Crystal  System  Functional  Remark  Result
AlH₃* → AlH₂* + H* on Ru(0001)  -  harmonic transition-state theory on r2SCAN+rVV10//rev-vdW-DF2  the same calculation in rev-vdW-DF2 missed its lab check on barriers  log10 of the forward rate constant in s⁻¹ (200 °C) 13.0; log10 of the forward rate constant in s⁻¹ (300 °C) 13.1; log10 of the forward rate constant in s⁻¹ (400 °C) 13.1; log10 of the backward rate constant in s⁻¹ (300 °C, per site at unit coverages) 12.8; log10 of the reaction probability per collision from the gas (300 °C) 0.0
HCOOH* + F* → HCOO* + HF* step on the (111) surface of Mo  -  harmonic transition-state theory on r2SCAN+rVV10//rev-vdW-DF2  the same calculation in rev-vdW-DF2 missed its lab check on barriers  log10 of the forward rate constant in s⁻¹ (200 °C, per site at unit coverages) 7.9; log10 of the forward rate constant in s⁻¹ (300 °C, per site at unit coverages) 8.6; log10 of the forward rate constant in s⁻¹ (400 °C, per site at unit coverages) 9.1; log10 of the backward rate constant in s⁻¹ (300 °C, per site at unit coverages) 11.3
reaction Al(acac)(CH3)2* → Al(acac)(CH3)* + CH3* on Rh(111)  acac: acetylacetonate  harmonic transition-state theory on rev-vdW-DF2  this method missed its lab check on barriers; a bond is so stretched that an adsorbate may be little more than its pieces  log10 of the forward rate constant in s⁻¹ (200 °C) 12.7; log10 of the forward rate constant in s⁻¹ (300 °C) 12.8; log10 of the forward rate constant in s⁻¹ (400 °C) 12.8
the reaction CH3CH2OH* → CH3CHOH* + H* on Ir(111)  -  harmonic transition-state theory on optB88-vdW//rev-vdW-DF2  the same calculation in rev-vdW-DF2 missed its lab check on barriers  log10 of the forward rate constant in s⁻¹ (200 °C) 6.7; log10 of the forward rate constant in s⁻¹ (300 °C) 7.9; log10 of the forward rate constant in s⁻¹ (400 °C) 8.7; log10 of the backward rate constant in s⁻¹ (300 °C, per site at unit coverages) 6.3; log10 of the reaction probability per collision from the gas (300 °C) -1.9
bond cleavage in adsorbed SiH₄ yielding SiH₃* + H* on the Mo/Si termination of tetragonal MoSi₂(110)  -  harmonic transition-state theory on r2SCAN+rVV10//rev-vdW-DF2  the same calculation in rev-vdW-DF2 missed its lab check on barriers  log10 of the forward rate constant in s⁻¹ (200 °C) 11.9; log10 of the forward rate constant in s⁻¹ (300 °C) 12.3; log10 of the forward rate constant in s⁻¹ (400 °C) 12.5; log10 of the backward rate constant in s⁻¹ (300 °C, per site at unit coverages) 13.1; log10 of the reaction probability per collision from the gas (300 °C) 0.0